Simulation summary

r²SCAN gives a Ga atom (bonded to 5 O; to 4 O without the defect; 3.00 Å from the defect) at interstitial H (charge -1; as a hydroxyl; nearest metals Ga at 2.3 Å, Zn at 2.6 Å, In at 2.8 Å, In at 2.8 Å and Zn at 2.9 Å) in low-density amorphous InGaZnO4 (5.53 g/cm³) (remark: not checked against measurements; a learned potential made the glass; it may ionize in a larger cell; metals trap two of the electrons, and in HSE06 such forms are almost never as stable as charge +1; includes a lasting rearrangement of the glass; without the cell's charged background, about 0.2 eV higher per unit of positive charge; with the core hole its sign may differ) an initial-state ΔBE(Ga 1s) vs. the Ga mean in the defect-free film of -0.56 eV and an initial-state contribution to the Ga 1s binding energy shift, referenced to the same atom with no defect present of -0.11 eV. HSE06 predicts that a C atom (bonded to 4 Si at 1.91 to 1.96 Å; 0.6 Å into the 4H-SiC from the interface) in a stack of SiO2/4H-SiC(11-20) structure after nitridation (remark: one small model of the interface) has a ground-state intrinsic atomic orbital (IAO) charge on the carbon atom of -1.08 e. rev-vdW-DF2 predicts that CN/IrSi(011), Si-terminated (axes b < a < c) (in-plane cell area 1.57 nm²) (remark: the surface itself rearranges; at best metastable in rev-vdW-DF2) has a work function of the adsorbate-covered surface at 12.7 per nm² of 9.32 eV and a mean atoms-in-molecules (Bader) net charge per adsorbate at 12.7 per square nanometre of -0.60 e. LAK on r2SCAN geometries gives a Zn atom (bonded to 5 O; to 6 O without the defect; 3.96 Å from the defect) at interstitial H (charge +1; as a hydroxyl; nearest metals In at 2.4 Å, In at 2.6 Å, Ga at 2.7 Å, In at 3.1 Å and In at 3.3 Å) in amorphous mixed oxide of indium, gallium and zinc in the atomic proportions 2:2:1 (remark: such values missed their lab check; a learned potential made the glass; includes a lasting rearrangement of the glass; the sign means little, as η is near 1) a ⁶⁷Zn C_Q of 19.7 MHz. r2SCAN+rVV10 predicts that Cu(111) under a methylated silica monolayer that faces it with 4 Si–H groups per Si8O12 cell (a model of a low-k dielectric) (remark: not checked against measurements; an idealized interface) has a work of adhesion of 0.255 J/m2. ωB97M-V//ωB97X-D3(BJ) predicts that the gas-phase dissociation MoO2(OiPr)⁺ → MoO2 + OiPr⁺ (rearranged) (remark: not checked against measurements) has an energy of dissociation at 0 K of 1.56 eV. r2SCAN ΔSCF gives a Mg-for-B substitution in h-BN (#194) (at the measured lattice, charge -1, atom: N with 2 B at 1.39 Å and 1 Mg at 1.88 Å, 1.7 Å from the defect) (remark: such values missed their lab check) a N 1s binding energy shift with respect to the pristine bulk of -3.33 eV, an initial-state N 1s binding-energy shift with respect to the pristine crystal of -3.27 eV and a screening contribution to the N 1s binding-energy shift with respect to the pristine crystal of -0.06 eV. HSE06 on r2SCAN geometries predicts that amorphous SiOₓ (x = 1.75) containing one interstitial Al atom (+3 charge state, Fermi level at the middle of the gap, averaged over supercells using the most stable site in each) (remark: not checked against measurements; the glass is a bond-switching model) has an incorporation energy relative to an isolated Al atom of 2.48 eV. r2SCAN+rVV10 gives (111)-oriented polar orthorhombic Hf0.5Zr0.5O2 (space group Pca2_1) between short-circuited (0001)-oriented ruthenium electrodes (abrupt monodomain MFM stack, ordered alloy of 8 cation layers, hcp Ru strained to the ferroelectric's lattice, P with respect to cubic fluorite) (remark: this method missed its lab check; includes any change in the interface's bonding) an electron barrier with polarization pointing away from the electrode minus that with it pointing toward the electrode of -0.22 eV, a ΔφBn on switching P from pointing toward the electrode to pointing away from it, scaled to the thick-film limit of -0.21 eV and an effective screening length of -0.029 Å. scalar-relativistic PBE0 predicts that the He–Au pair (neutral atoms, isolated) (lowest-energy state found, zero impact parameter, as a function of c.m. collision energy) (remark: not checked against measurements) has a r_min(E = 1 eV) of 1.748 Å, a r_min(E = 3 eV) of 1.423 Å, a r_min(E = 10 eV) of 1.144 Å, a r_min(E = 30 eV) of 0.912 Å, a r_min(E = 100 eV) of 0.672 Å and a r_min(E = 300 eV) of 0.4802 Å. RPBE gives a single Cu adatom at a B step (with a triangular microfacet) of Pt(111) (remark: the same calculation in r2SCAN+rVV10 missed its lab check on barriers; the program warned about an electronic state) an Ea for hopping on the upper terrace of 0.153 eV, a diffusion barrier for hopping along the lower step edge of 0.238 eV, an activation energy for hopping down over the step edge, starting at the upper edge of 0.379 eV, an ES barrier for descent by hopping, E_saddle(step) − E_saddle(terrace) of 0.198 eV, an interlayer diffusion barrier by the exchange (push-out) mechanism, from the upper step edge of 0.808 eV and an ESB for descent by exchange (descent transition state relative to terrace transition state) of 0.628 eV. r2SCAN+rVV10//rev-vdW-DF2 gives the reaction CO* → C* + O* on Ru/Si-terminated CsCl-type RuSi(110) (remark: the same calculation in rev-vdW-DF2 missed its lab check; a much lower path may exist) an Ea from the adsorbed reactant of 2.87 eV and an apparent activation energy relative to the gas-phase reactant of 0.99 eV. r2SCAN+rVV10 gives an isolated slab with 6 metal-atom layers built from bulk P42/nmc ZrO2 in the (110) orientation (3.6 × 3.6 × 5.2 Å cell setting, each surface with 1 × (2 N in place of 3 O) per 26 Å² cell) (remark: not checked against measurements; it may have no barrier to the lower form; only metastable) a γ_surf (mean of both faces, relative to the crystal and free NH3 and H2O at 0 K) of 5.29 J/m2, a relative energy (references: monoclinic P21/c bulk, free NH3 and free H2O, 0 K) of 1516.8 meV per cation, a formation energy from the clean slab per 2 N substituted for 3 O (NH3 consumed, H2O released, negative if exothermic) of 5.207 eV, an E_rel with respect to the lowest minimum located for this film of 111 meV per cation, an absolute electrostatic potential energy difference between the vacuum regions on either side of the slab of 1.72 eV and a Δ(E_vac − E_VBM) relative to the bare film (bulk VBM, mean of the two faces) of -0.67 eV. r2SCAN+rVV10 gives Mo-substituted orthorhombic Pca2_1 ZrO2 (Mo on 12.5% of cation sites) compensated by vacancies on 6.25% of cation sites (cell relaxed to zero stress, single Zr26Mo4O64 SQS, lowest-energy polarization inversion path found with no imposed uniformity, 32 f.u.) (remark: not checked against measurements) an energy barrier to polarisation reversal, ΔEb of 14.9 meV per formula unit. HSE06-D3(BJ)//r2SCAN+rVV10 predicts that the reaction O-H* + MoO2Cl2 → O-MoO2Cl* + HCl at a full inhibitor layer of CF3C2H4SH (bound by CF3C2H4SH + OH* → C3H4SF3* + H2O; 2.7 per nm²) on amorphous Al2O3 surface with an OH density of 7.2 nm⁻² (A = 1.11 nm² per cell) (remark: not checked against measurements; one patch of a glass that a learned potential made; the slab has a lower form) has a reaction energy before product desorption, relative to the separated reactants of -0.25 eV. rev-vdW-DF2 with HSE06 band edges predicts that a La-for-C substitution in 4H-SiC (Wyckoff position 2b, coordinated by 4 Si at an average distance of 1.88 Å, chemical potentials referenced to the elemental phases (Δμi = 0)) (remark: not converged with the cell's size; not checked against measurements) has an E_form (EF at midgap) of 11.23 eV and a favored charge state for the Fermi level at the gap center of 2 e. r²SCAN gives TiSi (Pnma) (remark: not checked against measurements) a bulk ballistic conductance per unit area along [001] at 300 K of 0.232 ×10¹⁵ S/m². RPBE//rev-vdW-DF2 predicts that the reaction CH2CH(CH2)O* + O* → CH2CH(CH)O* + OH* on Ir(211) (remark: not checked against measurements) has a reaction energy for separately adsorbed reactants and products of 0.36 eV. r2SCAN ΔSCF on HSE06 geometries predicts that an O atom (bonded to 1 Si at 1.69 Å, 1 Zr at 2.09 Å and 1 Hf at 2.10 Å; 0.1 Å into the orthorhombic Hf0.5Zr0.5O2 from the interface) in a stack of (100)-oriented orthorhombic Hf0.5Zr0.5O2 on amorphous SiO2 (remark: atoms' shifts narrowly missed their lab check; one small model of the interface; the alloy is an ordered stand-in) has a ΔEB(O 1s) relative to the average in the orthorhombic Hf0.5Zr0.5O2 interior of 0.75 eV. RPBE-D3//r2SCAN+rVV10 predicts that C2H6 on a Ge(100)-(2×1) slab whose dimer atoms each carry one H (adsorbed without dissociation, 0.78/nm²) (remark: not checked against measurements) has an adsorption energy (negative if bound) of -0.19 eV. RPBE ΔSCF on r2SCAN+rVV10 geometries gives a Cl atom (bonded to Al, and to Ru of the surface; one of 2 alike) of intact adsorbed AlMeCl2 on bare RuAl(110) (coverage 1.00 per nm²) (remark: its lab check passed, but had no case like this; at best metastable, as a reacted form is lower) a Cl 2p3/2 BE (vs. EF, one-point calibration to experiment) of 198.79 eV. scalar-relativistic r2SCAN gives an isolated pair of neutral P and La atoms (lowest electronic state found) an energy gap between the two lowest electronic configurations found at 0.3 Å of 0.18 eV, an energy gap between the two lowest electronic configurations found at 0.4 Å of 0.98 eV, an energy gap between the two lowest electronic configurations found at 0.9 Å of 0.77 eV, an energy gap between the two lowest electronic configurations found at 1 Å of 0.70 eV, an energy gap between the two lowest electronic configurations found at 1.1 Å of 0.61 eV and an energy gap between the two lowest electronic configurations found at 1.2 Å of 0.40 eV. transition-state theory on HSE06-D3(BJ)//r2SCAN+rVV10 predicts that the reaction Ga(CH3)3(g) → Ga(CH3)2* + CH3* (dissociative adsorption; Ga(CH3)2 goes to the Si rest atom and CH3 to the Si adatom) at an adatom and the nearest rest atom (bare Si and bare Si) on clean Si(111)-2×2 with adatoms (in-plane supercell area of 1.54 nm²) (remark: r2SCAN+rVV10 missed its lab check on barriers) has a log10 k for the surface reaction of the adsorbed reactant (k in s⁻¹, 400 °C) of 11.6, a log10 k for the surface reaction of the adsorbed reactant (k in s⁻¹, 600 °C) of 11.9, a log10 k for the surface reaction of the adsorbed reactant (k in s⁻¹, 800 °C) of 12.1 and a log10 k for the surface reaction of the adsorbed reactant (k in s⁻¹, 1000 °C) of 12.2. PBE0-D3(BJ) gives gaseous [Sb(OMe)3]2 a shortest Sb–O bond distance between the central atom and a ligand of 1.950 Å, a maximum centre–ligand Sb–O bond distance of 2.504 Å, an IAO net atomic charge on the central antimony atom of 1.46 e, a Bader charge of the central Sb atom of 1.96 e and a through-space distance between the two central atoms of 3.774 Å. HSE06 + one-dimensional multiphonon theory predicts that a vacancy of N in Si2N2O (Cmc21) (net spin 1 μB at charge 0 and 0 μB at charge -1) (remark: the same atoms are lower as another defect; such values missed their lab check badly, and real capture can be far faster) has an electron trapping cross-section at 300 K, direct multiphonon mechanism, trap charge 0 before capture of 3.8e-20 cm², an electron trapping cross-section at 150 K, direct multiphonon mechanism, trap charge 0 before capture of 1.6e-20 cm², an electron trapping cross-section at 450 K, direct multiphonon mechanism, trap charge 0 before capture of 1.3e-19 cm², an electron capture coefficient Cn at 300 K by direct multiphonon capture, initial charge state 0 of 6.6e-13 cm³/s and a local Arrhenius activation energy of the electron-capture cross-section σn at about 300 K, trap charge 0 before capture of 0.06 eV. CCSD(T) with measured sublimation enthalpies predicts that the reaction Mo(PhMe)2(g) + 14 HCOOH(g) → Mo(s) + 28 CO(g) + 22 H2(g) has a change in enthalpy on reaction, ΔH, at 298 K of 19.55 eV. TASK on r2SCAN+rVV10 geometries gives a w-Al0.67Sc0.33N(0001) capacitor (Al(111) electrodes, shorted, V = 0) (10-cation-layer monodomain film, zigzag-chain ordering of the minority cation, abrupt interfaces, face-centered cubic aluminum strained to match) (remark: the same calculation in HSE06 missed its lab check; an electrode reconstructed) an n-type Schottky barrier with polarisation pointing away from the interface of 1.26 eV, an electron Schottky barrier height with polarization pointing toward the interface of 1.47 eV, an EF − EV at the interface that the polarisation points away from of 2.72 eV and a Φp (P pointing toward the interface) of 2.51 eV. HSE06-D3//r2SCAN+rVV10 predicts that atomic S adsorbed on fluorinated monoclinic HfO2(-111), with 18.3 F per nm² (coverage of 0.76 × 10¹⁴ cm⁻²) (remark: not checked against measurements; the surface is metastable, as it has a lower form; a bond of the surface opens) has an adsorption energy (negative if bound) of -1.33 eV. rev-vdW-DF2 gives SiCl2 adsorbed on bare Ru(0001) (coverage 0.99 per nm², reacted: split into SiCl (on Ru) and Cl (on Ru), 1 Si-Cl bond opened) (remark: the same calculation in r2SCAN+rVV10 missed its lab check; other products may be lower) a ΔE_ads, reactive, from the gas phase (exothermic < 0) of -4.15 eV. r²SCAN predicts that an In atom (bonded to 6 O at 2.08 to 2.40 Å) in amorphous In-Ga-Zn oxide (In:Ga:Zn = 10:1:1) (defect-free, quenched sample 2) (remark: such values missed their lab check, which had only other elements; a learned potential made the glass; the sign means little, as η is near 1) has a nuclear quadrupole interaction constant C_Q(¹¹⁵In) of -263 MHz and a quadrupolar asymmetry of 0.90. ωB97M-V/SMD//B3LYP-D4 with 12 explicit outer waters plus a DLPNO-CCSD(T) correction found without them gives the complexation reaction [Au(H2O)4]³⁺ + C2H8N2 = [Au(C2H8N2)(H2O)2]³⁺ + 2 H2O in water (ligand, in any protonation state: ethylenediamine) (remark: the same calculation in ωB97M-V/SMD missed its lab check; the method's mean absolute error on like measurements is 2.3 log units; a structure keeps a stray imaginary mode) a common logarithm of the equilibrium binding constant at 25 °C of 36.0. LDA gives Hf0.5Zr0.5O2 (polar orthorhombic, Pca2_1) co-doped with Al on 6.25% and Sc on 6.25% of cation sites, with charge-compensating vacancies on 3.12% of the O sublattice (zero stress, single Hf14Zr14Al2Sc2O62 SQS, single domain, axis 1 ∥ long axis, axis 3 ∥ P (fluorite reference)) (remark: not checked against measurements; a more distorted form of the stress-free polar phase is lower) a stiffness matrix element C44 of 69 GPa, a stiffness matrix element C55 of 66 GPa and a stiffness matrix element C66 of 109 GPa.